Ca4YScN4 (P2/m, monoclinic) by phonons alone in r2SCAN, at 300 K -> electronic mean free path ℓ at T = 300 K from r²SCAN, with any spin–orbit coupling correction included 52.3 nm, phonon-limited electrical resistivity at 300 K (r2SCAN, including any spin-orbit correction) 8.75 micro-ohm cm